Simulation summary

compound  space group  theory  Neel temperature [K]  mean field temperature [K]  Curie Weiss temperature [K]  magnon bandwidth [meV]  fastest magnon speed [km/s]  slowest magnon speed [km/s]
Zn<sub>2</sub>MnP<sub>2</sub>O<sub>8</sub>  P2<sub>1</sub>/c  r2SCAN+U  4.4  6.3  -7.0  0.69  0.45  0.16